Within r²SCAN, BMo in I4_1/amd is found to have a majority-minus-minority spin polarisation of the current of 0.00 %, a minimum plasma frequency over all directions of 4.78 eV, a largest principal value of the plasma frequency tensor of 5.92 eV, a resistivity–MFP product of 10.5 10⁻¹⁶ Ω m², a resistivity–mean free path product along the most favorable axis of 9.2 10⁻¹⁶ Ω m² and a ρ × λ (worst-case axis) of 14.4 10⁻¹⁶ Ω m².
Within r²SCAN, ScRh2Sn2 in Pmmn is found to have a majority-minus-minority spin polarisation of the current of 0.00 %, a minimum plasma frequency over all directions of 2.59 eV, a largest principal value of the plasma frequency tensor of 4.50 eV, a resistivity–MFP product of 21.7 10⁻¹⁶ Ω m², a resistivity–mean free path product along the most favorable axis of 16.1 10⁻¹⁶ Ω m² and a ρ × λ (worst-case axis) of 45.8 10⁻¹⁶ Ω m².
NbO4Sr2 in I4/mmm was studied in r²SCAN, where its majority-minus-minority spin polarisation of the current equals 0.00 %, its minimum plasma frequency over all directions equals 0.30 eV, its largest principal value of the plasma frequency tensor equals 3.60 eV, its resistivity–MFP product equals 28.3 10⁻¹⁶ Ω m², its resistivity–mean free path product along the most favorable axis equals 18.9 10⁻¹⁶ Ω m² and its root-mean-square Fermi speed ⟨v_F²⟩^(1/2) equals 4.60 10⁵ m/s.
Within r²SCAN, Cr3Si-type AlMo3 is found to have a majority-minus-minority spin polarisation of the current of 0.00 %, a minimum plasma frequency over all directions of 4.20 eV, a largest principal value of the plasma frequency tensor of 4.20 eV, a resistivity–MFP product of 14.4 10⁻¹⁶ Ω m², a resistivity–mean free path product along the most favorable axis of 14.4 10⁻¹⁶ Ω m² and a ρ × λ (worst-case axis) of 14.4 10⁻¹⁶ Ω m².
RhB in P63/mmc was studied in r²SCAN, where its majority-minus-minority spin polarisation of the current equals 0.00 %, its minimum plasma frequency over all directions equals 4.62 eV, its largest principal value of the plasma frequency tensor equals 5.26 eV, its resistivity–MFP product equals 18.3 10⁻¹⁶ Ω m², its resistivity–mean free path product along the most favorable axis equals 13.1 10⁻¹⁶ Ω m² and its ρ × λ (worst-case axis) equals 22.7 10⁻¹⁶ Ω m².
Al8Cu4Lu in I4/mmm was studied in r²SCAN, where its majority-minus-minority spin polarisation of the current equals 0.00 %, its minimum plasma frequency over all directions equals 4.43 eV, its largest principal value of the plasma frequency tensor equals 4.61 eV, its resistivity–MFP product equals 17.2 10⁻¹⁶ Ω m², its resistivity–mean free path product along the most favorable axis equals 15.9 10⁻¹⁶ Ω m² and its ρ × λ (worst-case axis) equals 17.8 10⁻¹⁶ Ω m².
Within r2SCAN+rVV10, HfSiTe in P4/nmm is found to have a majority-minus-minority spin polarisation of the current of 0.00 %, a root-mean-square Fermi speed ⟨v_F²⟩^(1/2) of 7.64 10⁵ m/s, a minimum plasma frequency over all directions of 1.25 eV, a resistivity–MFP product of 29.4 10⁻¹⁶ Ω m², a resistivity–mean free path product along the most favorable axis of 20.9 10⁻¹⁶ Ω m² and a ρ × λ (worst-case axis) of 159.2 10⁻¹⁶ Ω m².
GaPPt5 in P4/mmm was studied in r²SCAN, where its majority-minus-minority spin polarisation of the current equals 0.00 %, its minimum plasma frequency over all directions equals 2.79 eV, its largest principal value of the plasma frequency tensor equals 3.26 eV, its resistivity–MFP product equals 37.7 10⁻¹⁶ Ω m², its resistivity–mean free path product along the most favorable axis equals 31.5 10⁻¹⁶ Ω m² and its ρ × λ (worst-case axis) equals 41.7 10⁻¹⁶ Ω m².